Simulation summary

We ran MS1 on MnScCsBr6 in No. 149 and found that its magnetic moment is 0.56 μB/atom.
We ran r2SCAN on Sr2CrTaO6 in P4/mbm (remark: not the ground state) and found that its magnetic moment is 0.30 μB/atom.
We ran r2SCAN+SOC on LiSmSe2 in R-3m and found that its magnetic moment is 1.25 μB/atom.
When C4H8CuN2O4 in P21/c (at 6 GPa) is calculated with r2SCAN+rVV10, the magnetic moment is 0.05 μB/atom.
When Hf3VS8 in R-3m is calculated with HSE06+D3(BJ) (remark: doubtful), the magnetic moment is 0.08 μB/atom.
When VHf in No. 221 (two-up, two-down spin sequence) is calculated with r2SCAN, the magnetic moment is 0.00 μB/atom.
When TiLu3O in No. 221 is calculated with HSE06, the magnetic moment is 0.62 μB/atom.
When LuNi2 Laves phase in Fd-3m (on the lattice of PuNi2) is calculated with LDA (VWN), the magnetic moment is 0.00 μB/atom.
We ran r2SCAN on ScPt2Co in P4/mmm and found that its magnetic moment is 0.42 μB/atom.
We ran PBEsol on Cu2AgAlNi12 in No. 2 (+3% equibiaxial strain in (010), other strain components zero) and found that its magnetic moment is 0.32 μB/atom.
We ran r2SCAN on Sr3Fe2Ge4O14 in C2 and found that its magnetic moment is 0.00 μB/atom.
We ran HSE06 on InCo2 in No. 194 (remark: doubtful: the run may have ended in a false, metastable or unconverged electronic or spin state) and found that its magnetic moment is 1.28 μB/atom.